MACE-MPA-0 (machine-learned potential) run on BaSr2ZrSn2O9 (P3m1) (remark: without LO-TO splitting) finished: maximum zone-center phonon frequency (no LO-TO splitting) = 755 cm⁻¹
DFT (PBEsol) run on ZnIr2Ga (Fm-3m), keeping the ZnCo2Ga lattice finished: min. optical phonon freq. at Γ (imag. as negative) = 208.6 cm⁻¹
DFT (PBEsol) run on VZr2CN2 (Imm2) finished: polycrystalline longitudinal sound velocity = 8.282 km/s, speed of sound (shear waves, polycrystal) = 4.803 km/s, ΘD (elastic) = 712.5 K
RPA@r²SCAN run on RbCdP (P-6m2) finished: formation energy from the elements = -0.41 eV per atom
optB88-vdW run on K4CdAs2 (R-3m), at 2 gigapascals finished: computed smallest valence-to-conduction band gap at the same k-point = 0.875 eV
r2SCAN meta-GGA run on Ba4PC (P2/m) (remark: doubtful: two programs disagree under PBEsol) finished: c-axis length = 8.251 Å
HSE06 hybrid DFT run on Na2TiTeO6 (R3), -2.4% (0001) biaxial strain (remark: without LO-TO splitting) finished: maximum zone-center phonon frequency (no LO-TO splitting) = 749 cm⁻¹
SevenNet-0 (machine-learned potential) run on Cs3FBr2 (P-3m1) finished: formation energy from the elements = -2.10 eV per atom